First-principles data

Calculations on dissociative electron ionisation of an isolated SiFClBrI molecule giving neutral SiFClI, Br⁺ and 2 outgoing electrons with B2GP-PLYP-D3(BJ)//ωB97X-D3(BJ) (remark: not checked against measurements) yield a thermodynamic threshold (T = 0 K) of 15.53 eV.
Calculations on Cl on O's site next to interstitial F in monoclinic ZrO2 (P21/c) (charge +2, on the O site with 3 Zr at 2.05 to 2.16 Å, atom: Zr with 6 O at 2.04 to 2.38 Å, 1 F at 2.38 Å and 1 Cl at 2.47 Å, 2.4 Å from the defect) with DFT-r2SCAN yield a ground-state Bader charge of Zr of 2.62 e and a Zr Bader charge variation ΔQ with respect to the perfect lattice of -0.04 e.
Calculations on a surface Ir atom (bonded to H and 9 Ir, and to B of the adsorbate; 0.1 Å above the adsorbate-free surface's top heavy atom; one of 2 alike) beside reacted BH3 (split into BH (on Ir) and 2 × H (on Ir)) on bare Ir(111) (coverage 0.98 per nm²) with PBEsol ΔSCF on r²SCAN+rVV10 geometries (remark: its lab check passed, but had no case like this; other products may be lower) yield a BE(Ir 4f7/2) relative to the Fermi edge with single-line experimental calibration of 60.70 eV and a ΔBE(Ir 4f7/2) vs. the substrate peak of -0.11 eV.
Calculations on Zr5Sn3Se (P63/mcm) (r²SCAN geometry) with LAK yield a ballistic-limit conductance per cross-sectional area, current crossing the (0001) plane of 0.280 ×10¹⁵ S/m², a ballistic-limit conductance per cross-sectional area, current crossing the (10-10) plane of 0.170 ×10¹⁵ S/m², a ballistic-limit conductance per cross-sectional area, current crossing the (11-20) plane of 0.174 ×10¹⁵ S/m² and a ballistic-limit conductance per cross-sectional area, current crossing the (10-11) plane of 0.246 ×10¹⁵ S/m².
With r²SCAN with half a core hole, we obtain for an O atom (neighbours Ga at 1.88 Å (which has 4 O), In at 2.22 Å (6 O), Zn at 2.28 Å (5 O), In at 2.35 Å (6 O)) in non-crystalline In–Ga–Zn oxide with [In]:[Ga]:[Zn] = 4:1:1 (quenched, defect-free, sample ID 3, 1 eV broadening applied, energy calibrant: measured ZnO peak) (remark: not checked against measurements; a learned potential made the glass) a X-ray absorption cross-section σ at O K-edge peak 1 of 3 of 1.25 Mb, a maximum cross-section σ_max of O K-edge absorption peak 2 of 3 of 1.14 Mb and an O K-edge XAS peak height (absolute cross section, 3rd of 3 peaks) of 0.60 Mb.
With rev-vdW-DF2 on r²SCAN+rVV10 geometries, we obtain for Hf adatom on free-standing h-BN monolayer containing a four-atom nanopore (one N and its three nearest neighbours) with one H attached to each of its 6 rim atoms (remark: the same calculation in r2SCAN+rVV10 missed its lab check; a lower state that displaces an atom of the sheet isn't counted) a depth of the deepest binding site below the free-atom energy (positive if bound) of 0.90 eV and an energy at the most stable site relative to an adatom on the pristine sheet of -0.13 eV.
Calculations on the reaction chain-C6* → 2 CCC* on Si-terminated tetragonal WSi2(112) (chain-C6: a chain of bare carbon atoms) with RPBE//rev-vdW-DF2 (remark: not checked against measurements; the surface itself rearranges) yield a reaction energy at infinite separation of the adsorbed species of 0.34 eV.
With r²SCAN with HSE06 band edges, we obtain for a substitutional Na impurity at the Ti site in cubic perovskite SrTiO3 (chemical potentials referenced to the elemental phases) (remark: not checked against measurements) a formation energy (EF = Eg/2) of 8.21 eV and a lowest-formation-energy charge state at midgap of -3 e.
With rev-vdW-DF2//r²SCAN+rVV10, we obtain for (cyclopentadienyl)tris(dimethylamido)hafnium adsorbed on a full inhibitor layer of aniline (bound by aniline → C6H6N* + ½ H2; 5.4 per nm²), less one molecule per cell, on clean Cu(111) (1.48 nm² surface unit cell) (remark: not checked against measurements) a non-dissociative adsorption energy (negative if bound) of -0.55 eV.
Calculations on the reaction Si-N + HF → Si-F + H-N of one molecule with one Si-N bond in a-SiOCN containing 11 at.% H (Si40O40N18C10H14 cell) (attack on Si bonded to 3 O and 1 N, at one 1.73 Å bond chosen for a low-energy TS, the leaving N linked to 1 H and 2 Si with angles of 116° and 116° to that bond) with rev-vdW-DF2 on r²SCAN+rVV10 geometries (remark: the same calculation in r2SCAN+rVV10 missed its lab check on reaction energies; the glass is a bond-switching model) yield an overall reaction energy from the free gas molecule and guest-free glass to the product (negative if downhill) of -0.42 eV.
Calculations on a free pair of neutral aluminum and hafnium atoms (lowest-lying electronic state obtained) with scalar-relativistic r²SCAN yield a HOMO energy at 2 Å of -4.04 eV, a HOMO energy at 2.2 Å of -4.21 eV and a HOMO energy at 2.4 Å of -4.15 eV.
Calculations on the reaction Zn* + 2 F* + 2 NH3(g) → Zn vacancy + Zn(NH2)2(g) + 2 HF(g) at a top Zn atom (originally bonded to 4 F and 1 O) on fluorinated wurtzite ZnO(10-10), with 11.9 F per nm² (1.34 nm² cell) with RPBE//r²SCAN+rVV10 (remark: r2SCAN+rVV10 missed its lab check on which materials etch; the surface is metastable, as it has a lower form) yield a ΔE_rxn per atom removed (overall reaction) of 2.50 eV.